DFT results

- gaseous GeBr3I⁻, doublet, anion of: tribromoiodogermane: ωB97X-D3(BJ) shortest Ge-Br distance (center to ligand) 2.380 Å, longest Ge-Br distance (center to ligand) 2.460 Å, Ge-I distance 2.754 Å, smallest Br-Ge-Br angle 102 degrees, largest Br-Ge-Br angle 103 degrees, smallest Br-Ge-I angle 106 degrees